compound & space group & case & method & remark & result \\
\hline
ZrO$_{2}$ in the polar orthorhombic Pca2_1 structure with Y replacing 6.25% and Si replacing 3.12% of the cations, charge-balanced by vacancies on 1.56% of the O sites & - & zero stress, single Zr$_{29}$Y$_{2}$SiO$_{63}$ SQS, single domain, axis 1 ∥ long axis, axis 3 ∥ P (fluorite reference) & r2SCAN+rVV10 & not checked against measurements & stiffness coefficient C11 331 GPa; stiffness coefficient C22 371 GPa; stiffness coefficient C33 371 GPa; stiffness coefficient C23 127 GPa; stiffness coefficient C13 113 GPa; stiffness coefficient C12 136 GPa \\
1 ML H(fcc)/Co(0001) & - & reaction aniline → NHPh* + H* (by N-H scission), A = 0.84 nm² per cell & optB88-vdW//r2SCAN+rVV10 & r2SCAN+rVV10 missed its lab check on barriers & activation energy E$_{a}$ referenced to the adsorbed state 2.17 eV; ΔE‡ relative to the separated reactants 1.40 eV \\
amorphous HfO2 with 6.7 OH per nm² & - & reaction [C5H13O2Si]* + Ru(tmm)(CO)3 → [C5H13O2Si]Ru(tmm)(CO)2* + CO (Ru(tmm)(CO)3 = tricarbonyl(trimethylenemethane)ruthenium) at a full inhibitor layer of trimethoxy(propyl)silane (bound by Si(nPr)(OMe)3 + H* → SiC5H13O2* + CH4O; 2.5 per nm²), less one molecule per cell,, 1.19 nm² cell, gas at 10 Pa & transition-state theory on HSE06-D3(BJ)//r2SCAN+rVV10 & not checked against measurements; an unconfirmed saddle; one patch of a glass that a learned potential made; with estimated vibrations & log10 of the net rate per site in s⁻¹ at 150 °C, for this reaction in the absence of competing ones -15.4; log10 of the net rate per site in s⁻¹ at 250 °C, for this reaction in the absence of competing ones -12.8; log10 of the net rate per site in s⁻¹ at 350 °C, for this reaction in the absence of competing ones -11.0 \\
the reaction Ru(Me-amd)* + H* → Ru* + HMe-amd* on Ru/Si-terminated CsCl-type RuSi(110) & - & HMe-amd: N,N'-dimethylacetamidine, Me-amd: N,N'-dimethylacetamidinate & rev-vdW-DF2 & this method missed its lab check; only an estimate, as no saddle converged & E$_{TS}$ − E$_{IS}$, with the reactants adsorbed separately as the initial state 1.15 eV \\
amorphous InGaZnO4 & - & Ga atom (neighbours O at 1.80, 1.86 and 1.98 Å; H at 1.55 Å; nearest metal Zn at 2.77 Å; 1.55 Å from the defect) at an O vacancy holding one H (charge -1; as H on metal; the missing O was bonded to 2 Ga and 1 Zn; nearest metals Ga at 1.6 Å, Zn at 1.6 Å, Ga at 1.9 Å, Zn at 3.6 Å and Ga at 3.8 Å) & r2SCAN & such values missed their lab check; a learned potential made the glass; metals trap two of the electrons, and in HSE06 such forms are almost never as stable as charge +1; includes a lasting rearrangement of the glass; the sign means little, as η is near 1 & ⁷¹Ga QCC (C_Q) 29.1 MHz; quadrupole asymmetry parameter η 0.90 \\
the aqueous cleavage of the Si-N bond of Si(OH)3-NHSiH3 (a cluster model of silicon nitride) by HF2⁻ & - & 3 further explicit waters, etchant at 1 mol/L, associative path & LC-ωPBE-D3(BJ)/SMD//B3LYP-D4 & this method missed its lab check; the change with temperature is unreliable; ωB97M-V's Si-N barriers are far below those from measured etch rates & base-10 logarithm of the per-bond Eyring rate in s⁻¹ at 80 °C and an etchant concentration of 1 mol L⁻¹ 2.3 \\
one Sb atom on a perfect, vacancy-free 1T-SnS$_{2}$ ML sheet (freestanding) & - & adatom at its adsorption site, supercell with 48 sheet atoms & r2SCAN+rVV10 & the spin state depends on the k-mesh & highest occupied eigenvalue aligned to the electrostatic vacuum potential on the atom's side -5.17 eV; LUMO energy relative to the vacuum level on the atom's side -4.89 eV \\
bare cubic TaN(100), distorted & - & F atom (bonded to Ta of the surface; F-surface Ta 1.91 Å; one of 2 alike) of reacted NF3 (split into N (on Ta) and 3 × F (on Ta)), coverage 0.65 per nm² & r2SCAN+rVV10 & the thin slab distorts; the surface is metastable, as it has a lower form; other products may be lower & vertical distance above the highest heavy atom of the adsorbate-free surface 1.4 Å \\
the reaction CH2CNCH* → CH2CNC* + H* on Ir(111) & - & - & harmonic transition-state theory on RPBE//rev-vdW-DF2 & - & decadic logarithm of the forward rate coefficient in s⁻¹ at 200 °C 5.5; decadic logarithm of the forward rate coefficient in s⁻¹ at 300 °C 6.8; decadic logarithm of the forward rate coefficient in s⁻¹ at 400 °C 7.7; log10 of the reverse rate coefficient in s⁻¹ per surface site at 300 °C, for unit coverages of the reacting species 8.5 \\
B-substituted AlN in the rocksalt structure (B cation-site fraction 4.17%) & - & stress-free, Al$_{46}$B$_{2}$N$_{48}$ SQS supercell, one configuration & HSE06 on r2SCAN+rVV10 geometries & not checked against measurements & ΔE$_{VBM}$ with respect to the wurtzite phase (aligned at anion sites) 0.87 eV; lowest unoccupied level relative to that of the wurtzite phase, aligned at the anions 0.04 eV \\
gas-phase dissociative electron attachment e⁻ + PO(OMe) → PO + OCH3⁻ & - & - & CCSD(T)//ωB97X-D3(BJ) & not checked against measurements & thermochemical threshold at 0 K 2.78 eV \\
TaMoN & P4/nmm & r2SCAN structure & r2SCAN+SOC & the lattice has imaginary phonons at 295 K in one or more functionals & ρλ along the a axis at constant λ 9.66 ×10⁻¹⁶ Ω m²; ρ₀λ product along c (constant mean free path approximation) 94.0 ×10⁻¹⁶ Ω m²; ρλ product (constant mean free path, from the direction-averaged conductivity) 13.8 ×10⁻¹⁶ Ω m² \\